Simulation summary

InGaS2 (space group R3m), Pb substituting for In, 1 in 7
functional: r²SCAN
remark: doubtful: it includes the strain energy of another functional's geometry
substitutional energy: 1.9 eV

Al<sub>3</sub>Ir (space group Pm-3m), Mn<sub>Ir</sub> defect, sublattice concentration 1/8
functional: MACE-MPA-0 (machine-learned potential)
substitutional energy: 1.4 eV

TiZrSe<sub>2</sub>Te<sub>2</sub> (space group Pm), P<sub>Se</sub> defect (next to 2 Ti and 1 Zr), sublattice concentration 1/8
functional: PET-OMAD-S (machine-learned potential)
remark: doubtful: it includes the strain energy of another functional's geometry
substitutional energy: 1.3 eV

Zr<sub>3</sub>HfO<sub>8</sub> (space group Pmm2), Nb<sub>Zr</sub> defect (site 2 of 2), sublattice concentration 1/6
functional: GGA-PBEsol
substitutional energy: 3.3 eV

BaSr2Ti3O9 (space group P-3m1), Cl substituting for O (site 2 of 2), 1 in 18
functional: GGA-PBE
substitutional energy: 3.1 eV

NbTa<sub>2</sub>N<sub>3</sub> (space group P-6m2), S<sub>N</sub> defect (next to 3 Nb and 3 Ta), sublattice concentration 1/12
functional: MACE-MPA-0 (machine-learned potential)
substitutional energy: 2.3 eV

NbHf<sub>3</sub>N<sub>4</sub> (space group Pm-3m), S<sub>N</sub> defect (next to 6 Hf), sublattice concentration 1/16
functional: GGA-PBE
remark: doubtful: it includes the strain energy of another functional's geometry
substitutional energy: 3.4 eV

Mo2Pt4NiSi5 (space group Pm), Ge substituting for Si (site 5 of 5), 1 in 10
functional: PET-OMAD-S (machine-learned potential)
substitutional energy: 0.5 eV

ZrHf<sub>2</sub>S<sub>6</sub> (space group P-3m1), As<sub>S</sub> defect (site 1 of 3), sublattice concentration 1/24
functional: MACE-MPA-0+D3(BJ) (machine-learned potential)
substitutional energy: 2.4 eV

CuPt-ordered GaInAs<sub>2</sub> (space group R3m), Zn<sub>In</sub> defect, sublattice concentration 1/7
functional: MACE-MPA-0+D3(BJ) (machine-learned potential)
substitutional energy: -0.1 eV

Rh3Pb2S2 (space group R-3m), P substituting for S, 1 in 8
functional: r²SCAN
substitutional energy: 0.5 eV

Al6P5N (space group P31m), O substituting for P (site 1 of 2), 1 in 15
functional: GGA-PBE
remark: doubtful: it includes the strain energy of another functional's geometry
substitutional energy: -1.8 eV

1T-TiTe<sub>2</sub> (space group P-3m1), I<sub>Te</sub> defect, sublattice concentration 1/18
functional: PBE+D3(BJ)
substitutional energy: -0.4 eV

CuPt-type AlInP<sub>2</sub>, Zn<sub>In</sub> defect, sublattice concentration 1/7
functional: PBE+D3
remark: doubtful: it includes the strain energy of another functional's geometry
substitutional energy: 0.4 eV

PdNi3Si4 (space group Pm), Fe substituting for Ni (site 3 of 3), 1 in 12
functional: GGA-PBEsol
substitutional energy: 0.1 eV

C54 TiSi2 (space group Fddd), Ta substituting for Ti, 1 in 12
functional: SevenNet-l3i5 (machine-learned potential)
substitutional energy: 0.3 eV

HgZnSeTe (space group P3m1), Br substituting for Te, 1 in 9
functional: SevenNet-0 (machine-learned potential)
substitutional energy: -0.8 eV

Be<sub>2</sub>Si<sub>2</sub>As<sub>3</sub>P (space group Pm), Sb<sub>Si</sub> defect (next to 2 As and 2 P), sublattice concentration 1/8
functional: PET-MAD-S 1.6 (machine-learned potential)
substitutional energy: 1.4 eV

InSc<sub>5</sub>N<sub>6</sub> (space group Cmmm), C<sub>N</sub> defect (site 1 of 4), sublattice concentration 1/12
functional: GGA-PBEsol
remark: doubtful: it includes the strain energy of another functional's geometry
substitutional energy: 4.1 eV

Zr<sub>2</sub>SrBaO<sub>6</sub> (space group I-42m), Hf<sub>Zr</sub> defect, sublattice concentration 1/8
functional: r²SCAN
remark: doubtful
substitutional energy: -0.3 eV

AlAuFeMn (space group F-43m), Co<sub>Au</sub> defect, sublattice concentration 1/8
functional: GGA-PBEsol
substitutional energy: -0.6 eV

CdI2-type PtSe<sub>2</sub>, Sb<sub>Se</sub> defect, sublattice concentration 1/18
functional: SevenNet-0 (machine-learned potential)
remark: doubtful: it includes the strain energy of another functional's geometry
substitutional energy: -0.4 eV

Al<sub>5</sub>BN<sub>4</sub>P<sub>2</sub> (space group P3m1), Se<sub>P</sub> defect (3-fold site), sublattice concentration 1/8
functional: SevenNet-0 (machine-learned potential)
substitutional energy: 0.5 eV

ZrWCO (space group R3m), Nb substituting for Zr, 1 in 7
functional: PET-MAD-S 1.6 (machine-learned potential)
substitutional energy: 0.9 eV

Cd<sub>2</sub>BeTe<sub>3</sub> (space group P3m1), Bi<sub>Te</sub> defect (next to 3 Be and 1 Cd), sublattice concentration 1/12
functional: GGA-PBEsol
substitutional energy: 1.7 eV

MgNi4S8 (space group R-3m), Sn substituting for Ni (site 2 of 2), 1 in 8
functional: SevenNet-l3i5 (machine-learned potential)
substitutional energy: 0.0 eV

rock-salt TaC, B<sub>C</sub> defect, sublattice concentration 1/16
functional: GGA-PBEsol
remark: doubtful
substitutional energy: 0.2 eV

Sr2HfSnO6 (space group I4/m), Al substituting for Sn, 1 in 4
functional: r²SCAN
remark: doubtful: it includes the strain energy of another functional's geometry
substitutional energy: -1.2 eV

Ru3RhAl4 (space group Im-3m), Ni substituting for Rh, 1 in 4
functional: MACE-MPA-0 (machine-learned potential)
substitutional energy: 0.7 eV

GaIn<sub>3</sub>N<sub>4</sub> (space group Cm), Ge<sub>Ga</sub> defect, +1.2% biaxial strain in the (001) plane ({10-11} of the parent hexagonal lattice), 1 in 4 substituted
functional: r2SCAN+SOC
remark: doubtful: it includes the strain energy of another functional's geometry
substitutional energy: 1.2 eV

Na<sub>2</sub>KAsO<sub>4</sub> (space group I-42m), Si<sub>As</sub> defect, sublattice concentration 1/4
functional: PET-OMat-S+D3(BJ) (machine-learned potential)
substitutional energy: -2.3 eV

Al<sub>2</sub>Nb<sub>3</sub>HfC<sub>2</sub> (space group P3m1), Ta<sub>Nb</sub> defect (site 2 of 3), sublattice concentration 1/12
functional: PET-MAD-S 1.6 (machine-learned potential)
substitutional energy: 0.0 eV